Ba₂SnZrO₆ in P4/mmm, tetragonal by rigid-ion Morse (force field) -> lowest zone-center optical phonon frequency (negative if imaginary) 97.11 cm^-1
In₈Te₃Se₃S₂ in P3m1, trigonal, +3.6% [112̄0]/[0001] shear strain by HSE06@PBE (remark: doubtful: the k-points may have missed a band edge, or a crossing of bands) -> calculated energy gap 0.48 eV